Simulation summary

formula, symmetry, case, method, remark, result
Ba2RhVO6, "Fm-3m, No. 225", -, PET-OMAD-S (machine-learned potential), -, bulk modulus K 177 GPa
Mg2ScZn, F-43m, -, MS2, -, electronic DOS in a window of about ±0.2 eV centered on the Fermi energy 0.432 states/eV per atom; mean Fermi speed 6.103 10⁵ m/s
MoSi2-type Au2Al, I4/mmm, +0.8% uniaxial strain along [110], OFR2, -, V/N 16.2 Å3/atom
RaHfO3, "Pm-3m, No. 221", -, DFT-LDA, doubtful, hole eff. mass (directional harmonic avg.) 1.273 m_0
CdAl4P4Se, "R3m, No. 160", -, HSE06 hybrid DFT, -, theoretical band-gap energy 2.26 eV
BaHgAsH, P4/nmm, -1.5% biaxial strain in the (001) plane, HSE06 hybrid DFT, doubtful: it relaxed to a cell whose proportions differ from the given one's by over 8%; without LO-TO splitting, highest optical phonon frequency at Γ 779 1/cm
MgLu2Ag, Fm-3m, -, r2SCAN meta-GGA, -, electronic DOS in a window of about ±0.2 eV centered on the Fermi energy 0.690 states/eV per atom; mean Fermi speed 4.847 10⁵ m/s; direction-averaged Drude plasma frequency 4.783 eV; orientationally averaged ρλ figure of merit 11.68 10⁻¹⁶ Ω m²
La2AsTe, "R-3m, No. 166", -, DFT (PBEsol), -, V/N 30.5 Å3/atom